Simulation summary

* antiparallel bilayer PtSe$_{2}$ sliding from AbC AcB to AbC BaC stacking, under a vertical pressure of 2 GPa, sites lettered from the bottom, anions in capitals: DFT-LDA (remark: not checked against measurements) γ$_{DW}$ (shear, Frenkel-Kontorova) 1.272 eV/nm, tensile domain wall energy (Frenkel-Kontorova model) 2.115 eV/nm, tensile domain wall thickness in the FK model 3.32 nm
* a parallel bilayer of WS2 sliding from AbA BcB to AbA CaC stacking, under a vertical pressure of 1 GPa, sites lettered from the bottom, anions in capitals: optB86b-vdW (remark: not checked against measurements; sensitive to the choice of valence shells) γ$_{DW}$ (shear, Frenkel-Kontorova) 1.146 eV/nm, tensile domain wall energy (Frenkel-Kontorova model) 1.821 eV/nm, tensile domain wall thickness in the FK model 5.79 nm
* antiparallel bilayer PtS$_{2}$ sliding from AbC AcB to AbC BaC stacking, under a vertical pressure of 8 GPa, sites lettered from the bottom, anions in capitals: optB86b-vdW (remark: not checked against measurements; sensitive to the choice of valence shells) γ$_{DW}$ (shear, Frenkel-Kontorova) 1.633 eV/nm, tensile domain wall energy (Frenkel-Kontorova model) 2.719 eV/nm, tensile domain wall thickness in the FK model 2.74 nm
* a parallel bilayer of H-MoTe2 sliding from AbA BcB to AbA CaC stacking, under a vertical pressure of 0.5 GPa, sites lettered from the bottom, anions in capitals: optB86b-vdW (remark: not checked against measurements; sensitive to the choice of valence shells) γ$_{DW}$ (shear, Frenkel-Kontorova) 1.008 eV/nm, tensile domain wall energy (Frenkel-Kontorova model) 1.615 eV/nm, tensile domain wall thickness in the FK model 4.77 nm
* 2 QL α-In$_{2}$Se$_{3}$ film (octahedral sides in, tetrahedral sides out) sheared from AbBcA BaCcB to AbBcA CbAaC stacking order, under a vertical pressure of 1 GPa, sites lettered from the bottom, anions in capitals: rev-vdW-DF2 (remark: not checked against measurements; a layer's own planes slip at some shifts, so it may keep its form only by symmetry; sensitive to the choice of valence shells) γ$_{DW}$ (shear, Frenkel-Kontorova) 0.816 eV/nm, tensile domain wall energy (Frenkel-Kontorova model) 1.475 eV/nm, tensile domain wall thickness in the FK model 4.72 nm
* a parallel bilayer of BN sliding from Ab Bc to Ab Ca stacking, at +4% biaxial strain, sites lettered from the bottom, anions in capitals: r2SCAN+rVV10 (remark: not checked against measurements) γ$_{DW}$ (shear, Frenkel-Kontorova) 0.765 eV/nm, tensile domain wall energy (Frenkel-Kontorova model) 1.145 eV/nm, tensile domain wall thickness in the FK model 9.42 nm